First-principles data

non-crystalline Si3N4 with 4.3 surface NH2 and 4.3 surface NH per square nanometer, HfCl4 adsorbed on a full inhibitor layer of acetylacetone (enol) (bound by Hacac + NH2* → C5H7O2* + NH3; 3.4 per nm²), less one molecule per cell,, 1.16 nm² cell, gas at 10 Pa by transition-state theory on HSE06-D3(BJ)//r2SCAN+rVV10 (remark: not checked against measurements; one patch of a glass that a learned potential made; the slab has a lower form; with estimated vibrations) => log10 of the equilibrium fractional coverage by the intact molecule at 250 °C, ignoring reactions -0.3
amorphous HfO2 with 6.7 OH/nm², tetrakis(tert-butoxo)hafnium adsorbed on a full inhibitor layer of trimethoxy(propyl)silane (bound by Si(nPr)(OMe)3 + H* → SiC5H13O2* + CH4O; 2.5 per nm²), less one molecule per cell,, 1.19 nm² cell, gas at 10 Pa by transition-state theory on HSE06-D3(BJ)//r2SCAN+rVV10 (remark: not checked against measurements; crowded by its periodic images; one patch of a glass that a learned potential made; with estimated vibrations) => log10 of the equilibrium fractional coverage by the intact molecule at 250 °C, ignoring reactions -6.2